DFT results

cubic KLaHfTiO6 [F-43m]
functional: HSE
remark: doubtful: it includes the strain energy of another functional's geometry
energy of mixing from KLaTi2O6 and KLaHf2O6 in the Fm-3m structure: 1.523 meV/atom